Calculated properties

At the r2SCAN level, Hf2CuSi4 in Cmcm, #63 shows a principal component of the electric field gradient at the copper site of 1.38 ×10²¹ V/m², an asymmetry parameter of the electric field gradient at Cu of 0.01, a Cu NQCC (absolute value) of 7.34 MHz and a Cu NQR frequency ν_NQR (highest line) of 3.67 MHz.
According to r2SCAN, CsC4O2N2H3S in C2/m, #12 has a principal component of the electric field gradient at the cesium site of -5.73 ×10²¹ V/m², an asymmetry parameter of the electric field gradient at Cs of 0.78, a Cs NQCC (absolute value) of 0.475 MHz, a Cs NQR frequency ν_NQR (highest line) of 0.095 MHz, a principal component of the electric field gradient at the oxygen site of -12.2 ×10²¹ V/m² and an asymmetry parameter of the electric field gradient at O of 0.91.
According to r²SCAN+rVV10, C16H28N2O4 in P-1, #2 has a principal component of the electric field gradient at the nitrogen site of -9.51 ×10²¹ V/m², an asymmetry parameter of the electric field gradient at N of 0.03, a N NQCC (absolute value) of 4.70 MHz and a N NQR frequency ν_NQR (highest line) of 3.56 MHz.
According to r2SCAN, CuNi5Se8 in F-43m, #216 has a principal component of the electric field gradient at the copper site of 0.00 ×10²¹ V/m².
At the r2SCAN level, Ca5TiN4F2 in Amm2, #38 shows a principal component of the electric field gradient at the titanium site of -0.99 ×10²¹ V/m², an asymmetry parameter of the electric field gradient at Ti of 0.27, a Ti NQCC (absolute value) of 5.93 MHz, a Ti NQR frequency ν_NQR (highest line) of 1.26 MHz, a principal component of the electric field gradient at the fluorine site of -0.88 ×10²¹ V/m² and an asymmetry parameter of the electric field gradient at F of 0.62.
At the r2SCAN level, TiNbMoRh in P4mm, #99 shows a principal component of the electric field gradient at the rhodium site of -8.35 ×10²¹ V/m² and an asymmetry parameter of the electric field gradient at Rh of 0.00.
According to r²SCAN+rVV10, K2SrCdBiSb in Pmc21 has a principal component of the electric field gradient at the strontium site of 1.91 ×10²¹ V/m², an asymmetry parameter of the electric field gradient at Sr of 0.22, a Sr NQCC (absolute value) of 14.1 MHz, a Sr NQR frequency ν_NQR (highest line) of 2.33 MHz, a principal component of the electric field gradient at the cadmium site of -5.19 ×10²¹ V/m² and an asymmetry parameter of the electric field gradient at Cd of 0.81.
At the r2SCAN level, Rb2RuTa3O12 in R-3m, #166 shows a principal component of the electric field gradient at the rubidium site of 0.24 ×10²¹ V/m², an asymmetry parameter of the electric field gradient at Rb of 0.00, a Rb NQCC (absolute value) of 0.759 MHz, a Rb NQR frequency ν_NQR (highest line) of 0.380 MHz, a principal component of the electric field gradient at the ruthenium site of -17.0 ×10²¹ V/m² and an asymmetry parameter of the electric field gradient at Ru of 0.00.
According to r2SCAN, Ta5Mo in P2/m, #10 has a principal component of the electric field gradient at the molybdenum site of 1.11 ×10²¹ V/m², an asymmetry parameter of the electric field gradient at Mo of 0.89, a Mo NQCC (absolute value) of 0.590 MHz and a Mo NQR frequency ν_NQR (highest line) of 0.159 MHz.
At the r2SCAN level, La2Sn in Pnma shows a principal component of the electric field gradient at the tin site of -6.44 ×10²¹ V/m² and an asymmetry parameter of the electric field gradient at Sn of 0.95.
At the r2SCAN level, Fe14CoZn in Cmmm shows a principal component of the electric field gradient at the cobalt site of 3.21 ×10²¹ V/m², an asymmetry parameter of the electric field gradient at Co of 0.22, a Co NQCC (absolute value) of 32.6 MHz, a Co NQR frequency ν_NQR (highest line) of 6.94 MHz, a principal component of the electric field gradient at the zinc site of 1.11 ×10²¹ V/m² and an asymmetry parameter of the electric field gradient at Zn of 0.35.
According to r2SCAN, V5Mo4Al in P4/mmm, #123 has a principal component of the electric field gradient at the aluminum site of -1.41 ×10²¹ V/m², an asymmetry parameter of the electric field gradient at Al of 0.00, an Al NQCC (absolute value) of 5.01 MHz and an Al NQR frequency ν_NQR (highest line) of 1.50 MHz.
At the r²SCAN+rVV10 level, InTa2Se4 in Imm2, #44 shows a principal component of the electric field gradient at the indium site of -1.83 ×10²¹ V/m², an asymmetry parameter of the electric field gradient at In of 0.86, an In NQCC (absolute value) of 34.1 MHz, an In NQR frequency ν_NQR (highest line) of 5.33 MHz, a principal component of the electric field gradient at the tantalum site of -10.3 ×10²¹ V/m² and an asymmetry parameter of the electric field gradient at Ta of 0.02.
At the r2SCAN level, Hf2Cr4Ge3C3 in C2/c, #15 shows a principal component of the electric field gradient at the hafnium site of -11.5 ×10²¹ V/m², an asymmetry parameter of the electric field gradient at Hf of 0.23, a Hf NQCC (absolute value) of 935 MHz and a Hf NQR frequency ν_NQR (highest line) of 199 MHz.
At the r²SCAN+U level, Fr2NaCeBr6 in Fm-3m shows a principal component of the electric field gradient at the francium site of 0.00 ×10²¹ V/m², a principal component of the electric field gradient at the sodium site of 0.00 ×10²¹ V/m², a principal component of the electric field gradient at the cerium site of 0.00 ×10²¹ V/m², a principal component of the electric field gradient at the bromine site of 5.96 ×10²¹ V/m², an asymmetry parameter of the electric field gradient at Br of 0.00 and a Br NQCC (absolute value) of 44.5 MHz.
At the r2SCAN level, LaMgPt in P-62m shows a principal component of the electric field gradient at the lanthanum site of -3.27 ×10²¹ V/m², an asymmetry parameter of the electric field gradient at La of 0.61, a La NQCC (absolute value) of 16.3 MHz, a La NQR frequency ν_NQR (highest line) of 3.36 MHz, a principal component of the electric field gradient at the magnesium site of 0.86 ×10²¹ V/m² and an asymmetry parameter of the electric field gradient at Mg of 0.25.
According to r2SCAN, Gd2Sc2Ga2O in I4/mmm, #139 has a principal component of the electric field gradient at the gadolinium site of 6.24 ×10²¹ V/m², an asymmetry parameter of the electric field gradient at Gd of 0.00, a Gd NQCC (absolute value) of 192 MHz, a Gd NQR frequency ν_NQR (highest line) of 95.8 MHz, a principal component of the electric field gradient at the scandium site of -2.50 ×10²¹ V/m² and an asymmetry parameter of the electric field gradient at Sc of 0.00.
At the r2SCAN level, Hf2RhAl3 in P6_3/mmc, #194 shows a principal component of the electric field gradient at the hafnium site of 1.21 ×10²¹ V/m², an asymmetry parameter of the electric field gradient at Hf of 0.00, a Hf NQCC (absolute value) of 98.5 MHz, a Hf NQR frequency ν_NQR (highest line) of 21.1 MHz, a principal component of the electric field gradient at the rhodium site of 3.05 ×10²¹ V/m² and an asymmetry parameter of the electric field gradient at Rh of 0.00.
According to r2SCAN, Cu7Sn in Fm-3m has a principal component of the electric field gradient at the tin site of 0.00 ×10²¹ V/m².
According to r²SCAN+rVV10, ZnSb in P-1, #2 has a principal component of the electric field gradient at the zinc site of 7.23 ×10²¹ V/m², an asymmetry parameter of the electric field gradient at Zn of 0.16, a Zn NQCC (absolute value) of 21.3 MHz, a Zn NQR frequency ν_NQR (highest line) of 6.37 MHz, a principal component of the electric field gradient at the antimony site of 30.0 ×10²¹ V/m² and an asymmetry parameter of the electric field gradient at Sb of 0.32.
According to r2SCAN, Li3Ca2PaS6 in C2/m, #12 has a principal component of the electric field gradient at the calcium site of 0.69 ×10²¹ V/m², an asymmetry parameter of the electric field gradient at Ca of 0.36, a Ca NQCC (absolute value) of 0.680 MHz, a Ca NQR frequency ν_NQR (highest line) of 0.144 MHz, a principal component of the electric field gradient at the protactinium site of 2.50 ×10²¹ V/m² and an asymmetry parameter of the electric field gradient at Pa of 0.52.
At the r²SCAN+U level, erythrosiderite (K2FeCl5·H2O) shows a principal component of the electric field gradient at the oxygen site of -15.2 ×10²¹ V/m², an asymmetry parameter of the electric field gradient at O of 0.56, an O NQCC (absolute value) of 9.38 MHz, an O NQR frequency ν_NQR (highest line) of 2.67 MHz, a principal component of the electric field gradient at the hydrogen site of 3.61 ×10²¹ V/m² and an asymmetry parameter of the electric field gradient at H of 0.14.
At the r2SCAN level, LiBaUN3 in P2_1/m, #11 shows a principal component of the electric field gradient at the lithium site of -0.099 ×10²¹ V/m², an asymmetry parameter of the electric field gradient at Li of 0.90, a Li NQCC (absolute value) of 0.095 MHz, a Li NQR frequency ν_NQR (highest line) of 0.054 MHz, a principal component of the electric field gradient at the barium site of -16.3 ×10²¹ V/m² and an asymmetry parameter of the electric field gradient at Ba of 0.20.
According to r2SCAN, Y3RuIn3Si2 in P-62m, #189 has a principal component of the electric field gradient at the indium site of -17.5 ×10²¹ V/m², an asymmetry parameter of the electric field gradient at In of 0.32, an In NQCC (absolute value) of 327 MHz, an In NQR frequency ν_NQR (highest line) of 54.0 MHz, a principal component of the electric field gradient at the silicon site of -2.90 ×10²¹ V/m² and an asymmetry parameter of the electric field gradient at Si of 0.00.